First-principles data

| Compound | Space group | System | Functional | Remark | Result |
|---|---|---|---|---|---|
| CaYAl8 | Cmmm | +2.4% uniaxial strain along [010], other dimensions held | PET-OMAD-S (machine-learned potential) | - | ΔE vs. the undeformed cell 3.818 meV per atom; uniaxial tensile stress (negative in compression) 2.460 GPa |
| tetragonal SSeZn2 | P-4m2 | -2.4% biaxial strain in the (001) plane, other dimensions held | SevenNet-0+D3(BJ) (machine-learned potential) | - | ΔE vs. the undeformed cell 11.79 meV per atom; average in-plane stress (tensile positive) -3.939 GPa |
| rhombohedral GeSi7 | R3 | +2.4% biaxial strain in the (0001) plane, other dimensions held | PET-OMat-S (machine-learned potential) | - | ΔE vs. the undeformed cell 12.29 meV per atom; average in-plane stress (tensile positive) 4.159 GPa |
| ε-iron | - | +1.5% biaxial strain in the (0001) plane, other dimensions held | PET-MAD-S 1.6 (machine-learned potential) | - | ΔE vs. the undeformed cell 8.639 meV per atom; average in-plane stress (tensile positive) 9.095 GPa |
| rhombohedral AuMn2NiSb2 | R3m | -0.5% biaxial strain in the (0001) plane | PET-OMat-S (machine-learned potential) | - | ΔE vs. the undeformed cell 0.439 meV per atom; average in-plane stress (tensile positive) -0.675 GPa |
| hexagonal BaCF2O3Zn | P6_3/m | +1.5% biaxial strain in the (10-10) plane | PET-OMat-S (machine-learned potential) | - | ΔE vs. the undeformed cell 1.502 meV per atom; average in-plane stress (tensile positive) 1.158 GPa |
| orthorhombic Al5As6Ga | Pmm2 | -1% uniaxial strain along [010] | PET-OMAD-S (machine-learned potential) | - | ΔE vs. the undeformed cell 0.704 meV per atom; uniaxial tensile stress (negative in compression) -0.987 GPa |
| Sn2GeSi7 | R3m | +1.5% biaxial strain in the (0001) plane | PET-OMAD-S (machine-learned potential) | - | ΔE vs. the undeformed cell 4.691 meV per atom; average in-plane stress (tensile positive) 2.135 GPa |
| M'-yttrium tantalate | - | -2.25% biaxial strain in the (001) plane | MACE-MPA-0 (machine-learned potential) | - | ΔE vs. the undeformed cell 9.478 meV per atom; average in-plane stress (tensile positive) -5.593 GPa |
| InN | F-43m | -0.8% biaxial strain in the (001) plane | PBE | - | ΔE vs. the undeformed cell 0.846 meV per atom; average in-plane stress (tensile positive) -1.047 GPa |
| triclinic LiNa2Ni3O6 | P-1 | -3% biaxial strain in the (010) plane | PET-OMat-S (machine-learned potential) | - | ΔE vs. the undeformed cell 11.77 meV per atom; average in-plane stress (tensile positive) -6.790 GPa |
| TiWN | P3m1 | -1.5% uniaxial strain along [0001] | PET-OMAD-S (machine-learned potential) | - | ΔE vs. the undeformed cell 2.625 meV per atom; uniaxial tensile stress (negative in compression) -4.580 GPa |
| orthorhombic MoSe4W | Pmmn | +1% biaxial strain in the (010) plane, other dimensions held | PET-OMat-S+D3(BJ) (machine-learned potential) | - | ΔE vs. the undeformed cell 2.723 meV per atom; average in-plane stress (tensile positive) 2.115 GPa |
| NbWSi4 | C2/m | -0.75% uniaxial strain along [010] | PET-OMAD-S (machine-learned potential) | - | ΔE vs. the undeformed cell 0.589 meV per atom; uniaxial tensile stress (negative in compression) -1.856 GPa |
| Ni4GeSi3 | Pm | -3% biaxial strain in the (001) plane | PBEsol | doubtful | ΔE vs. the undeformed cell 20.33 meV per atom |
| orthorhombic MgPd3 | Cmmm | -3.6% uniaxial strain along [001] | MACE-MPA-0 (machine-learned potential) | - | ΔE vs. the undeformed cell 5.678 meV per atom; uniaxial tensile stress (negative in compression) -3.523 GPa |
| tetragonal KMgSb | P4/nmm | -3% biaxial strain in the (110) plane | LDA | - | ΔE vs. the undeformed cell 11.22 meV per atom; average in-plane stress (tensile positive) -2.104 GPa |
| hexagonal InLuPd | P-62m | -2% biaxial strain in the (0001) plane | PBEsol | doubtful | ΔE vs. the undeformed cell 7.259 meV per atom |
| hexagonal C2NbTa | P-6 | +3% biaxial strain in the (0001) plane | SevenNet-0 (machine-learned potential) | - | ΔE vs. the undeformed cell 28.44 meV per atom; average in-plane stress (tensile positive) 12.08 GPa |
| rhombohedral B2HgO6Ti | R-3 | -1.5% biaxial strain in the (0001) plane | PBEsol | - | ΔE vs. the undeformed cell 4.312 meV per atom; average in-plane stress (tensile positive) -4.185 GPa |
| Hf2S6Ti | - | atomically thin sheet, -1.5% biaxial strain in its plane | PET-OMat-S (machine-learned potential) | - | ΔE vs. the undeformed cell 5.087 meV per atom; average in-plane stress (tensile positive) -1.516 N/m |
| trigonal Ga3InS4 | P3m1 | -3% uniaxial strain along [1-100] | PBE+D3(BJ) | - | ΔE vs. the undeformed cell 6.020 meV per atom; uniaxial tensile stress (negative in compression) -2.746 GPa |
| monoclinic GeNi2Pd2Si3 | Pm | -3.6% biaxial strain in the (010) plane, other dimensions held | MACE-MPA-0 (machine-learned potential) | - | ΔE vs. the undeformed cell 45.92 meV per atom; average in-plane stress (tensile positive) -16.33 GPa |
| Ag5AuIn2 | C222 | -0.8% uniaxial strain along [010] | PBEsol | doubtful | ΔE vs. the undeformed cell 0.195 meV per atom |